Calculated properties

Nb5Si3 (I4/mcm), at 4 GPa by PBEsol → DOS near EF (about ±0.4 eV) 0.421 states/eV per atom
ZnAl2B6 (P6/mmm, #191), ordered P6/mmm structure with 50% unlike-atom pairs by r2SCAN → DOS near EF (about ±0.4 eV) 0.098 states/eV per atom
TiFe2CoNi (P4mm, #99), cell parameters taken from MnFe2CoNi by PBEsol → mean NN distance 2.395 angstrom, mean bond length between the Ti site and its 12 nearest neighbours 2.647 angstrom
PtZnC4N4 (P42/mcm, #132), under 3 GPa by r2SCAN → harmonic average of the effective mass of holes over crystal directions 7.756 m_0
TaNbN2 (P-3m1), -0.75% biaxial strain in the (11-20) plane by r2SCAN → V/N 10.7 Å^3/atom
HgInSb (C2/m, #12) by PBEsol → lattice parameter along the a axis 6.504 angstrom, unit-cell parameter b 5.981 angstrom, unit-cell edge length c 8.147 angstrom, crystallographic density Dx 9.374 g/cm³, mean NN distance 2.996 angstrom, β (conventional cell) 102.2 degrees
MgCdHg4S2Se4 (P1, #1) by r2SCAN → harmonic average of the effective mass of holes over crystal directions 0.128 m_0
TaRh (Cmmm) by r2SCAN → mean Fermi velocity ⟨vF⟩ 4.531 10⁵ m/s